{"formula": "single-silanol-terminated (101) surface of α-cristobalite SiO₂ with a hydroxyl density of 4.9 nm⁻²", "case": "etch step (*O)3ZrF + HF(g) → (*O)2ZrF2···*OH (HF adding across the Zr-O back bond; Zr in place of the reacting Si atom), 1.63 nm² cell", "xc": "r2SCAN+rVV10", "remark": "charges from the smooth valence density", "total Bader charge of the atoms that came from the gas (at the transition state) [e]": -0.05, "total Bader charge of the atoms that came from the gas (with the products adsorbed) [e]": 0.02}
{"formula": "(0001) face of beta-Si₃N₄ carrying 6.0 OH and 6.0 NH groups per square nanometer", "case": "etch step (*N)2(*NH)SiF + H2O(g) → (*N)(*NH)SiF(OH) + *NH (H2O breaking the Si-N back bond (to *N)), 1.50 nm² cell", "xc": "r2SCAN+rVV10", "remark": "the saddle covers only a later part of the step; the saddle may be that of another motion; the surface is metastable, as it has a lower form; charges from the smooth valence density", "total Bader charge of the atoms that came from the gas (at the transition state) [e]": -0.32}